An O atom (neighbours Ga at 1.85 Å (which has 4 O), Ga at 1.88 Å (5 O), In at 2.27 Å (4 O); 2.61 Å from the defect) at an O vacancy (charge +1; the missing O was bonded to 2 In, 1 Ga and 1 Zn; nearest metals In at 2.0 Å, Zn at 2.2 Å, Ga at 2.3 Å, In at 2.8 Å and Zn at 3.2 Å) in InGaZnO₄ in the amorphous phase was studied in HSE06 on r²SCAN geometries (remark: a learned potential made the glass; it may ionize in a larger cell; this form is never the stable one in HSE06), where its local s spin magnetization inside the PAW sphere equals 0.010 electrons and its p contribution to the atom's net spin in its projector augmented-wave (PAW) sphere equals 0.031 electrons.